Calculated properties

We ran rev-vdW-DF2 on the tantalum niobium phosphide TaNbP2 (Imm2, orthorhombic) (Imm2 order with 50% unlike pairs) (remark: doubtful: it includes the strain energy of another functional's geometry) and found that its energy relative to the Imm2 ordering with 17% unlike pairs is -0.947 meV atom⁻¹.